Computed values

## CdCaOS (space group P63mc)
MACE-MPA-0+D3(BJ) (machine-learned potential) results
remark: without LO-TO splitting
maximum zone-center phonon frequency (no LO-TO splitting): 551 cm^-1

## RhNb (space group P4/mmm)
PET-OMat-S (machine-learned potential) results
remark: without LO-TO splitting
maximum zone-center phonon frequency (no LO-TO splitting): 207 cm^-1